First-principles data

1. gas-phase dissociative electron attachment e⁻ + InMe2(OiPr) → InMe2 + OiPr⁻: B2GP-PLYP-D3(BJ)//ωB97X-D3(BJ) (remark: not checked against measurements) thermodynamic energy threshold E$_{thr}$ at 0 K 1.74 eV
2. [Zn(C$_{2}$H$_{4}$O$_{7}$P$_{2}$)(H$_{2}$O)$_{4}$]²⁻ in aqueous solution, octahedral, singlet, ligand bound by 2 phosphoryl O, protonated at alcohol O; ligand, in any protonation state: 1-hydroxyethane-1,1-diphosphonate: ωB97M-V/SMD//B3LYP-D4 with 12 explicit outer waters sum of IAO charges on the outer-shell water molecules -0.53 e
3. In-Ga-O in the amorphous phase (In:Ga at. ratio 1:1), In atom (with a share of the trapped electrons; neighbours O at 2.20, 2.21, 2.24, 2.40 and 2.54 Å; nearest metal Ga at 2.70 Å; 1.65 Å from the defect) at an O vacancy (charge 0; the missing O was bonded to 1 In and 2 Ga; nearest metals Ga at 1.6 Å, In at 1.6 Å, Ga at 2.7 Å, Ga at 3.0 Å and In at 3.2 Å): DFT (r2SCAN) (remark: a learned potential made the glass) excess s-electron population in the atomic sphere over that of the same atom in the absence of the defect 0.12
4. amorphous multicomponent oxide with In, Ga and Zn cations in a mole ratio of 1:1:4, O atom (bonded to 1 Ga and 2 Zn; 3.25 Å from the defect) at an O vacancy (charge 0; the missing O was bonded to 1 Ga and 2 Zn; nearest metals Zn at 1.5 Å, Ga at 1.6 Å, Zn at 1.8 Å, Zn at 3.4 Å and In at 3.6 Å): HSE06 on r2SCAN geometries (remark: such values missed their lab check; a learned potential made the glass) electric quadrupole coupling constant C_Q of the O-17 nucleus 5.59 MHz
5. TiN (Fm-3m), free-standing 4.02 nm thick (100) film, 19 atomic layers, 300 K, current along [011]: PBEsol on rescaled r2SCAN geometries (remark: not checked against measurements) Sharvin conductance per unit width with E$_{F}$ shifted by -0.2 eV 59.0 G₀/nm, Sharvin conductance per unit width with E$_{F}$ shifted by -0.1 eV 60.8 G₀/nm, Sharvin conductance per unit width with E$_{F}$ shifted by +0.1 eV 64.5 G₀/nm, Sharvin conductance per unit width with E$_{F}$ shifted by +0.2 eV 67.4 G₀/nm
6. w-AlN with 6.25% O on the anion sublattice and 2.08% compensating vacancies on the cation sublattice, fully relaxed Al$_{47}$N$_{45}$O$_{3}$ supercell, single-domain: DFT (LDA) (remark: not checked against measurements) elastic constant C$_{11}$ 378 GPa, elastic constant C$_{12}$ 138 GPa, elastic constant C$_{13}$ 110 GPa, elastic constant C$_{33}$ 351 GPa, elastic constant C$_{44}$ 111 GPa
7. clean (0001) facet of Ru, reaction Hf(NMe2)4 → Hf(NMe2)3* + NMe2* (Hf(NMe2)4 = tetrakis(dimethylamido)hafnium) at a full inhibitor layer of benzenethiol (bound by PhSH → C6H5* + S* + ½ H2; 1.9 per nm²), in-plane cell area 1.57 nm², pressure of the gas 10 Pa: transition-state theory on r2SCAN+rVV10 (remark: not checked against measurements; an unconfirmed saddle; the inhibitors move aside, over an unknown barrier; the product can fall back, so it assumes a further step that takes 1 s; with estimated vibrations) log10 of the net turnover frequency in s⁻¹ at 150 °C, neglecting competing reactions -22.5, log10 of the net turnover frequency in s⁻¹ at 250 °C, neglecting competing reactions -19.9, log10 of the net turnover frequency in s⁻¹ at 350 °C, neglecting competing reactions -19.7
8. gaseous Ta(NtBu)(NMe2)2⁻, singlet, anion of: (tert-butylimido)bis(dimethylamido)tantalum: ωB97X-D3(BJ) E$_{ZPE}$ 7.845 eV
9. single Mo atom on Se-deficient freestanding monolayer InSe, one Se atom removed from the top surface, at the preferred binding site: r2SCAN+rVV10 height above the mid-plane of the sheet 0.01 angstrom, net Bader charge of Mo 0.14 e, Hirshfeld magnetic moment of Mo 1.60 μB, spin moment of the whole cell (N↑ − N↓) 2 μB, minimum Mo–In distance 2.68 angstrom, minimum Mo–Se distance 2.82 angstrom
10. third transition state in the aqueous cleavage of the Ge-H bond of GeH(SiH3)(OH)-H (a cluster model of SiGe) by F⁻, 3 further explicit waters, etchant at 1 mol/L, associative path; at this point: H transfer: ωB97M-V/SMD//B3LYP-D4 intrinsic atomic orbital partial charge on the central germanium atom 1.03 e, intrinsic atomic orbital (IAO) charge of the departing hydrogen -0.39 e
11. LuPdAl (P$\bar{6}$2m): DFT (PBEsol) (remark: not checked against measurements; the lattice has imaginary phonons at 295 K in one or more functionals) ρ₀λ product along a (constant mean free path approximation) 18.7 ×10⁻¹⁶ Ω m², c-axis ρ₀λ figure of merit in the constant-mean-free-path approximation 7.78 ×10⁻¹⁶ Ω m², (ρ₀λ)_avg, average over transport directions, constant mean free path 12.7 ×10⁻¹⁶ Ω m²
12. clean (111) surface of copper in comparison with amorphous SiO$_{2}$ bearing 4.1 OH per square nanometer, initial uptake of tetrakis(dimethylamido)hafnium after the inhibitor benzotriazole (100 Pa; a full layer wherever it stays), P$_{prec}$ = 10 Pa: transition-state theory on optB88-vdW//r2SCAN+rVV10 (no better than guessing on published processes) (remark: r2SCAN+rVV10 missed its lab check on sticking probabilities; first steps on ideal surfaces, not a film's selectivity; one patch of a glass that a learned potential made; the slab has a lower form; this approach missed its lab check on selectivity; uptake on Cu(111) is rough; uptake on SiO2 may be too low) log10 of the ratio of the uptake rate on Cu(111) to that on SiO$_{2}$ at 250 °C -31.6, log10 of the ratio of the uptake rate on Cu(111) to that on SiO$_{2}$ at 350 °C -26.6
13. hydroxylated α-cristobalite SiO$_{2}$(101) (4.9 OH/nm², single silanols), etch step (*NH)(*O)2SiF + HF(g) + NH3(g) → (*NH)(*O)SiF2 + *OH + NH3(g) (HF breaking the Si-O back bond, with NH3 as the proton's relay; NH in place of one of the site's O neighbours), A$_{cell}$ = 1.63 nm²: HSE06-D3(BJ)//r2SCAN+rVV10 with a CCSD(T) cluster correction (remark: r2SCAN+rVV10 missed its lab check on barriers; a barrierless path may exist; a better way to the gas may need less; a lower adsorbed state, with the proton already passed, may exist; the saddle may be that of another motion) overall barrier height (greatest energy of any state above any preceding one, desorption steps included) 1.49 eV
14. wurtzite Al$_{0.75}$Sc$_{0.25}$N:Be (6.25% of cation sites) with compensating N vacancies (2.08% of N sites), fully relaxed, single Al$_{33}$Sc$_{12}$Be$_{3}$N$_{47}$ SQS: DFT (PBEsol) (remark: not checked against measurements) a-axis lattice parameter 3.219 angstrom, c-axis lattice constant 4.994 angstrom
15. gas-phase reaction CrO2(NEt2)2 → CrO2(NEt2) + NEt2: a collision-limit estimate on ωB97M-V//PBE0-D3(BJ) (remark: not checked against measurements; unsure, as CCSD(T) disagrees) log10 k$_{∞}$ (s⁻¹), upper bound, 200 °C -1.9, log10 k$_{∞}$ (s⁻¹), upper bound, 300 °C 2.0, log10 k$_{∞}$ (s⁻¹), upper bound, 400 °C 4.8
16. the gas-phase dissociation BFI → BI + F: B2GP-PLYP-D3(BJ)//ωB97X-D3(BJ) (remark: not checked against measurements) dissociation energy at 0 K 5.73 eV
17. HfAl$_{2}$O$_{5}$ in the amorphous state, one He atom, lowest-energy site in one cell, centered 2.24 Å from the nearest atom of the pristine glass, shortest contact He–O 2.31 Å: r2SCAN+rVV10 (remark: not checked against measurements; a learned potential made the glass) gas insertion energy E$_{ins}$ (w.r.t. the free gas, negative for binding) 0.39 eV, zero-point energy correction to the solution energy 0.06 eV
18. wurtzite-structure AlN containing 12.5 at.% magnesium and 4.17 at.% molybdenum relative to total cations, cell relaxed to zero stress, single Al$_{40}$Mg$_{6}$Mo$_{2}$N$_{48}$ SQS, lowest-energy polarization inversion path found with no imposed uniformity, 48 f.u.: HSE06 on r2SCAN+rVV10 geometries calculated band gap E$_{g}$ (at the transition state) 1.82 eV
19. Si(110):H with one Si–H bond per top-layer atom, B2H6 adsorbed, in-plane cell area 1.25 nm²: r2SCAN+rVV10 (remark: not checked against measurements) ΔE$_{ads}$ for the molecularly adsorbed state (negative = stable) -0.18 eV
20. clean (110) facet of Mo, reaction C2H5S* → C2H5* + S* at a full inhibitor layer of diethyl sulfide (bound by Et2S → C2H5S* + C2H5*; 2.6 per nm²), in-plane cell area 1.54 nm²: transition-state theory on r2SCAN+rVV10 (remark: this method missed its lab check on layers' densities and losses; other bonds change too; the products may lie far above their lowest places; the reference surface relaxed to a lower form) lg(k$_{rev}$/s⁻¹), T = 250 °C 3.7
21. TiHF$_{3}$_ad → TiF$_{3}$_ad + H_ad on Al-terminated γ-TiAl (110): RPBE//rev-vdW-DF2 (remark: the saddle is mainly another motion than the bond's breaking) activation barrier relative to the adsorbed reactant 0.49 eV
22. the reaction BH2F* → BHF* + H* on Rh(111): harmonic transition-state theory on optB88-vdW//rev-vdW-DF2 (remark: the same calculation in rev-vdW-DF2 missed its lab check on barriers; the path may rise further; only an estimate, as no saddle converged; further bonds break past the saddle) log10 of the rate constant of the forward reaction in s⁻¹ at 200 °C 12.1, log10 of the rate constant of the forward reaction in s⁻¹ at 300 °C 12.1, log10 of the rate constant of the forward reaction in s⁻¹ at 400 °C 12.1, log10 of the site-normalized backward rate constant in s⁻¹ at unit coverages, 300 °C 3.9, log10 γ at 300 °C, γ = reaction probability per gas-surface collision -0.5
23. gas-phase ion-pair formation e⁻ + Nb(OEt)5 → Nb(OEt)4⁺ + OEt⁻ + e⁻: B2GP-PLYP-D3(BJ)//ωB97X-D3(BJ) (remark: not checked against measurements) thermodynamic energy threshold E$_{thr}$ at 0 K 6.98 eV
24. nitrogen substituting for oxygen in amorphous indium gallium zinc oxide (In:Ga:Zn = 4:2:3), charge state -1, nitride ion, bond lengths N–Zn 1.97 Å and N–In 2.10, 2.14 and 2.16 Å: DFT (r2SCAN) (remark: a learned potential made the glass) highest harmonic vibrational frequency of the defect atoms (host fixed) 660 cm⁻¹, net atomic charge of that N from Bader analysis -1.52 e